{"formula": "one additional Ag atom in an amorphous SiO₂ network carrying one OH group per six Si atoms", "case": "most stable site in each amorphous cell, cell-averaged", "xc": "HSE06 on r²SCAN geometries", "remark": "not checked against measurements; the glass is a bond-switching model", "charge-state transition level (1+/1-) referenced to the VBM [eV]": 5.23}
{"formula": "isolated Sn adatom on the clean, Ti-terminated TiN(111) surface", "xc": "RPBE", "remark": "the same calculation in r2SCAN+rVV10 missed its lab check on metal adatoms; the program warned about an electronic state; the slab's magnetism may be an artefact", "adatom adsorption energy E_ads (gas-phase atom as zero, negative if bound) [eV]": -3.836}
{"formula": "Si₂N₂O in non-crystalline form", "case": "reaction Si-O + H2S → Si-SH + H-O of one molecule with one Si-O bond, scission of a representative 1.64 Å bond, with 1 O and 3 N around the attacked silicon and 2 Si subtending 133° at the leaving oxygen", "xc": "r²SCAN+rVV10", "remark": "barely checked against measurements; a learned potential made the glass; probably about 0.2 eV too low, to judge by coupled cluster on molecules; the attacked bond doesn't fully break", "ΔE‡ (relative to the separated gas molecule and glass) [eV]": 3.77}
{"formula": "cassiterite (SnO₂)", "case": "Ga_Sn-F_O associate, charge +1, spin 1/2, about Cs symmetry, nucleus: Sn with 6 O at 2.05 to 2.10 Å, 4.71 Å from the atom with the most spin, mean of 2 alike", "xc": "PBEsol on HSE06 geometries", "remark": "the isotropic part lacks core polarization", "isotropic component of the tin-119 hyperfine tensor [MHz]": 30.9, "axial component b of the tin-119 hyperfine tensor (A∥ = A_iso + 2b) [MHz]": -0.52}